Within HSE06 hybrid DFT, molybdenum incorporated on the arsenic sublattice (Mo_{As}) (6-fold site) in alpha-arsenic tritelluride [No. 12] (doped with 25% molybdenum) is found to have a calculated energy gap between occupied and unoccupied states of 0.000 eV.
Boron incorporated on the carbon sublattice (B_{C}) (site 1 of 4) in Ge11SiC4 [No. 6] (substitution level 1/8) was studied in HSE06 hybrid DFT, where its calculated energy gap between occupied and unoccupied states equals 0.000 eV.
Bismuth incorporated on the copper sublattice (Bi_{Cu}) in Na3Cu2SbO6 [No. 12] (substitution level 1/6) was studied in HSE12s (remark: not the ground state), where its calculated energy gap between occupied and unoccupied states equals 0.000 eV, its total magnetization of the cell equals 4 μB and its maximum atom-resolved spin moment equals 0.812 μB.
Within BEEF-vdW, selenium incorporated on the arsenic sublattice (Se_{As}) (site 1 of 3) in In6NP2As3 [No. 1] (substitution level 1/12) is found to have a calculated energy gap between occupied and unoccupied states of 0.000 eV.
Within HSE06 hybrid DFT, KCeSiS4 [P21] is found to have a calculated energy gap between occupied and unoccupied states of 3.186 eV and a maximum atom-resolved spin moment of 0.982 μB.
Within DFT (PBEsol), I substituting for S (next to 4 Hg) in Hg3ZnS2Se2 [Pmm2] (1 in 8) is found to have a calculated energy gap between occupied and unoccupied states of 0.000 eV.
GeSb4STe6 [P-3m1] was studied in rVV10, where its calculated energy gap between occupied and unoccupied states equals 0.152 eV.
In2Ga4PAs5 [P3m1] was studied in SCAN+rVV10, where its calculated energy gap between occupied and unoccupied states equals 0.154 eV.
Within DFT (PBEsol), bismuth incorporated on the palladium sublattice (Bi_{Pd}) in SrPdPt2O6 [No. 65] (substitution level 1/4) is found to have a calculated energy gap between occupied and unoccupied states of 0.000 eV.
Within HSE06 hybrid DFT, a neutral P-on-In antisite in InAl3PAs3 [Pmm2] (32-atom cell) (remark: doubtful: the k-points may have missed a band edge, or a crossing of bands) is found to have a calculated energy gap between occupied and unoccupied states of 0.508 eV.
B substituting for Zn (site 2 of 3) in Zn3S2Se [P21] (1 in 12) was studied in DD-r²SCANH, where its calculated energy gap between occupied and unoccupied states equals 0.000 eV.
Within DFT (PBEsol), Hg6Zn11FeSe18 [No. 157] (remark: doubtful: the moment doesn't fit the electron count, so bands are partly filled on this k-mesh) is found to have a calculated energy gap between occupied and unoccupied states of 0.000 eV.
Within DFT-LDA, magnesium incorporated on the indium sublattice (Mg_{In}) (site 2 of 6) in In6Ga2As7Sb [No. 8] (substitution level 1/18) is found to have a calculated energy gap between occupied and unoccupied states of 0.000 eV.
Within M11, Rh substituting for Ge in HfGeO4 [C2/c] (1 in 4) is found to have a calculated energy gap between occupied and unoccupied states of 7.858 eV, a total magnetization of the cell of 1 μB and a maximum atom-resolved spin moment of 0.779 μB.
The neutral hydrogen vacancy (V_{H}) in BeAcGeH [No. 156] (36 atoms per supercell) was studied in HSE06 hybrid DFT (remark: doubtful: the moment doesn't fit the electron count, so bands are partly filled on this k-mesh), where its calculated energy gap between occupied and unoccupied states equals 0.000 eV, its total magnetization of the cell equals 0.750 μB and its maximum atom-resolved spin moment equals 0.045 μB.
Sulfur incorporated on the oxygen sublattice (S_{O}) (site 2 of 5) in Y2VO5 [No. 15] (substitution level 1/20) was studied in r2SCAN meta-GGA, where its calculated energy gap between occupied and unoccupied states equals 0.486 eV.